DFT results

nickel monoxide (NiO) (P4_2/mmc), uniaxial strain ∥ [100]: +2%, transverse dimensions constant by r2SCAN -> lowest Γ-point phonon frequency excluding acoustic modes (imaginary reported as negative) 221.1 1/cm
ordered In0.5Al0.5P (P-4m2), +0.5% axial strain in the [110] direction by PET-OMAD-S+D3(BJ) (machine-learned potential) -> lowest Γ-point phonon frequency excluding acoustic modes (imaginary reported as negative) 84.07 1/cm
Zn3S2Te (I-4m2), (001) in-plane biaxial strain of -1.5% by SevenNet-0 (machine-learned potential) -> lowest Γ-point phonon frequency excluding acoustic modes (imaginary reported as negative) 57.20 1/cm
InGa2Sb3 (I-4m2) by PBEsol -> lowest Γ-point phonon frequency excluding acoustic modes (imaginary reported as negative) 41.47 1/cm
Ta2CuNiAl8 (P4/mmm) by SevenNet-l3i5 (machine-learned potential) -> lowest Γ-point phonon frequency excluding acoustic modes (imaginary reported as negative) 49.61 1/cm
SnGe7 (P-43m) by PBEsol -> lowest Γ-point phonon frequency excluding acoustic modes (imaginary reported as negative) 59.40 1/cm
niobium(IV) selenide (NbSe2), 2D slab by revPBE -> lowest Γ-point phonon frequency excluding acoustic modes (imaginary reported as negative) 121.5 1/cm
Al4Te2SeS (P3m1), at 8 gigapascals by MACE-MPA-0+D3(BJ) (machine-learned potential) -> lowest Γ-point phonon frequency excluding acoustic modes (imaginary reported as negative) 37.91 1/cm
ordered HfS0.5Se1.5 (P3m1), under biaxial strain of +2% in the (0001) plane, other dimensions fixed by MACE-MPA-0+D3(BJ) (machine-learned potential) -> lowest Γ-point phonon frequency excluding acoustic modes (imaginary reported as negative) 20.95 1/cm
ScCu2GaO4 (C2/m) by SevenNet-l3i5+D3(BJ) (machine-learned potential) -> lowest Γ-point phonon frequency excluding acoustic modes (imaginary reported as negative) 93.71 1/cm
MgAs2TiS6 (R3) by PBEsol -> lowest Γ-point phonon frequency excluding acoustic modes (imaginary reported as negative) 77.07 1/cm
RuSi2 (Fm-3m) by PBEsol -> lowest Γ-point phonon frequency excluding acoustic modes (imaginary reported as negative) 267.1 1/cm